Simulation summary

Formula	System	Method	Remark	C_Q(⁶⁷Zn) [MHz]
amorphous InGaZnO4 of low density (5.53 g/cm³)	Zn atom (bonded to 4 O; 3.74 Å from the defect) at interstitial H (charge -1; as a hydroxyl; nearest metals Ga at 2.3 Å, Zn at 2.4 Å, Zn at 2.7 Å, Ga at 2.8 Å and In at 2.9 Å)	LAK on r2SCAN geometries	such values missed their lab check; a learned potential made the glass; metals trap two of the electrons, and in HSE06 such forms are almost never as stable as charge +1	24.0